{"compound": "Li3InBi2 intermetallic", "space_group": "I-42d", "system": "(111) face", "method": "r2SCAN+rVV10", "γ_surf [J m⁻²]": 0.5}